Calculated properties

Crystal & System & Theory & Remark & log10 A (s⁻¹), reaction from the adsorbed state, 250 °C & Base-10 logarithm of the unimolecular rate constant from the adsorbed state in s⁻¹ at 250 °C \\
\hline
a-HfO₂ with a surface OH coverage of 6.7 per nm² & reaction [C2H3O2]* + Hf(NO3)4 → NO3* + [C2H3O2]Hf(NO3)3* at a full inhibitor layer of acetic acid (bound by AcOH + OH* → C2H3O2* + H2O; 6.7 per nm²), less one molecule per cell,, 1.19 nm² periodic slab, gas held at 10 Pa & transition-state theory on r²SCAN+rVV10 & not checked against measurements; from a constrained structure, not a true saddle; one patch of a glass that a learned potential made; with estimated vibrations & 13.1 & -3.0 \\
bare Ru(0001) & reaction Ru(tmm)(CO)3 → Ru(tmm)(CO)2* + CO* (Ru(tmm)(CO)3 = tricarbonyl(trimethylenemethane)ruthenium) at a full inhibitor layer of 1,3-diisopropylimidazol-2-ylidene (bound by IiPr → C9H15N2* + ½ H2; 1.9 per nm²), 1.57 nm² cell, gas at 10 Pa & transition-state theory on r²SCAN+rVV10 & not checked against measurements; a higher saddle may lie on the way; a spectator ligand has slipped on or left its metal; from a constrained structure, not a true saddle; the inhibitors move aside, over an unknown barrier; with estimated vibrations & 12.5 & -1.7 \\